DFT-HSE06 run on missing O atom with F added, near the boundary of amorphous Hf₀.₅Zr₀.₅O₂ on amorphous SiO₂, 0.3 Å into the amorphous Hf0.5Zr0.5O2 from interface 1 (remark: one site in one model; this method missed its lab check) finished: isotropic HFCC (91Zr) of the atom with the largest spin population, charge state 0 = 102.5 MHz